| crystal | case | method | remark | result |
|---|---|---|---|---|
| InF3 (01-12) | ligand transfer F* + Al(C2H5)3 → C2H5* + AlF(C2H5)2, which hands C2H5 to a top In atom (originally bonded to 6 F), periodic surface cell, 1.17 nm² in area | rev-vdW-DF2//r²SCAN+rVV10 | r2SCAN+rVV10 missed its lab check on barriers; a lower path may exist; the saddle may be that of another motion | activation barrier (from the adsorbed state) 0.40 eV; transition-state energy (relative to the separated reactants) -1.76 eV; reverse barrier (from the adsorbed products) 0.51 eV |
| a free-standing (010) film of 6 cation layers cut from antipolar orthorhombic (Pbca) ZrO2 | indexed on a 10.1 × 5.3 × 5.1 Å cell, with 2 × (O replaced by NH) on each face per 51 Å² cell | r²SCAN+rVV10 | not checked against measurements | change from the bulk in the spacing between cation layers 1 and 2 (counted from the surface, mean of both faces) -6.3 %; change from the bulk in the spacing between cation layers 2 and 3 (counted from the surface, mean of both faces) 0.6 %; change from the bulk in the spacing between cation layers 3 and 4 (counted from the surface, mean of both faces) 0.2 % |